DFT results

the gas-phase reaction PtMe2(PMe3)2 → PtMe2(PMe3) + PMe3 / PBE0-D3(BJ) / Pt-P distance to the leaving ligand in the reactant 2.267 Å / total Wiberg-Mayer bond order to the leaving ligand 0.52 / relaxed force constant of the bond that breaks 194 N/m / Bader charge on the leaving ligand in the reactant 0.29 e / electronic dissociation energy to unrelaxed fragments 230 kJ/mol
the gas-phase reaction Pt(PF3)2 → Pt(PF3) + PF3 / PBE0-D3(BJ) / Pt-P distance to the leaving ligand in the reactant 2.188 Å / total Wiberg-Mayer bond order to the leaving ligand 0.71 / relaxed force constant of the bond that breaks 219 N/m / Bader charge on the leaving ligand in the reactant 0.16 e / electronic dissociation energy to unrelaxed fragments 217 kJ/mol